DFT results

Task: estimate the r2SCAN with HSE06 band edges result for Si on the Zr site (Si_Zr) in scheelite-type O₄SiZr.
Answer: no-phonon line energy for hole trapping by the defect in charge state -1 4.50 eV, reorganisation energy λ for hole capture by a centre of charge -1 1.57 eV, average phonon energy for hole capture in charge state -1 59 meV, Huang–Rhys factor (lower bound) for hole capture in the -1 charge state 26.4, ΔE_b (classical, nonradiative hole capture, q = -1) 1.37 eV and emission maximum assuming radiative hole capture by a center of charge -1 2.93 eV

Q: What does r2SCAN+rVV10 with HSE06 band edges give for interstitial H in 1T-PtS2 (P-3m1) (remark: further charges may be stable)?
A: The no-phonon line energy for hole trapping by the defect in charge state -1 is 0.77 eV, the reorganisation energy λ for hole capture by a centre of charge -1 is 0.15 eV, the average phonon energy for hole capture in charge state -1 is 125 meV, the ΔE_b (classical, nonradiative hole capture, q = -1) is 0.63 eV, the emission maximum assuming radiative hole capture by a center of charge -1 is 0.62 eV and the FWHM at 300 K of the luminescence from hole capture by a centre of charge -1 is 0.33 eV.

Task: estimate the r2SCAN with HSE06 band edges result for an O vacancy (V_O) in BiCa₂GaO₆ (P2₁/c) (site 4e at 0.26 0.7 0.05) (remark: further charges may be stable).
Answer: no-phonon line energy for hole trapping by the defect in charge state +1 1.85 eV, reorganisation energy λ for hole capture by a centre of charge +1 0.92 eV, average phonon energy for hole capture in charge state +1 44 meV, Huang–Rhys factor (lower bound) for hole capture in the +1 charge state 21.1, ΔE_b (classical, nonradiative hole capture, q = +1) 0.24 eV and emission maximum assuming radiative hole capture by a center of charge +1 0.93 eV

Task: estimate the r2SCAN with HSE06 band edges result for a Se vacancy (V_Se) in CuSe₂Y (P2/m) (site 2n at 0.26 0.5 0.17).
Answer: no-phonon line energy for hole trapping by the defect in charge state +1 0.90 eV, reorganisation energy λ for hole capture by a centre of charge +1 0.40 eV, average phonon energy for hole capture in charge state +1 17 meV, Huang–Rhys factor (lower bound) for hole capture in the +1 charge state 23.2, ΔE_b (classical, nonradiative hole capture, q = +1) 0.16 eV and emission maximum assuming radiative hole capture by a center of charge +1 0.50 eV